DFT results

W$_2$MoN$_3$(11$\bar{2}$0) in P$\bar{6}$m2, No. 187 (5.7 Å slab) was studied in SevenNet-l3i5 (machine-learned potential), where its surface energy σ equals 1.60 J/m².
Within DFT-PBEsol, AgInSn(11$\bar{2}$0) in P3m1, No. 156 (6.8 Å slab) (remark: doubtful: it includes the strain energy of another functional's geometry) is found to have a surface energy σ of 0.45 J/m².
The (100) surface of Zr2N in P42/mnm (5.4 Å film) was studied in CHGNet 0.3.0 (machine-learned potential), where its surface energy σ equals 1.24 J/m².
Within SevenNet-0 (machine-learned potential), bismuth selenide(1 0 0) in Pnma, No. 62 (11.7 Å slab) is found to have a surface energy σ of 0.02 J/m².
Within PBE0@PBE, the $\mathrm{Sr_{Ba}}$ defect in Ba$_2$ZrPbO$_6$ in Fm$\bar{3}$m, No. 225 (1 out of 8) is found to have a computed largest eigenvalue gap in the neighborhood of the Fermi level of 4.713 eV and a computed energy gap between occupied and unoccupied states of 4.713 eV.
Within r²SCAN+rVV10, the (100) surface of orthorhombic NiGe in Pnma (10.6 Å film) (remark: doubtful: it includes the strain energy of another functional's geometry) is found to have a surface energy σ of 2.21 J/m².
Within DFT (LDA), a sheet of NbS2 in P63/mmc (1 layer) is found to have a D(E) averaged from about 0.2 eV below to about 0.2 eV above E$_F$ of 0.827 states/eV per atom.
Within DFT (LDA), ZrSc5VTe2 in Amm2 is found to have an average volume per atom of 21.0 A^3/atom.